Simulation summary

aluminum rhodium oxide Al₄Rh₂O₉ in P6₃22 by r2SCAN → a-axis lattice thermal conductivity at room temperature (r2SCAN, phonon BTE) 33.40 W m-1 K-1, component of the lattice thermal conductivity tensor along b at room temperature (DFT-r2SCAN, BTE) 33.40 W m-1 K-1, κ_L,c(300 K) from DFT (r2SCAN) + phonon BTE 23.44 W m-1 K-1, Λ_50 at room temperature (phonon BTE, r2SCAN) 100.7 nm, average LTC at room temperature excluding isotope scattering, from r2SCAN Boltzmann transport calculations 30.20 W m-1 K-1, 4-phonon to total scattering rate ratio for heat-carrying modes (phonon BTE, r2SCAN, 300 K) 1.8 %
AgZn₄Pd₂AuO₈ in Pmmm, temperature: 300 by r2SCAN → max. principal κ_L (300 K, BTE, r2SCAN) 21.00 W m-1 K-1, average LTC at room temperature excluding isotope scattering, from r2SCAN Boltzmann transport calculations 12.47 W m-1 K-1, 4-phonon to total scattering rate ratio for heat-carrying modes (phonon BTE, r2SCAN, 300 K) 9.2 %, Λ_50 at room temperature (phonon BTE, r2SCAN) 28.2 nm, a-axis lattice thermal conductivity at room temperature (r2SCAN, phonon BTE) 21.00 W m-1 K-1, component of the lattice thermal conductivity tensor along b at room temperature (DFT-r2SCAN, BTE) 8.41 W m-1 K-1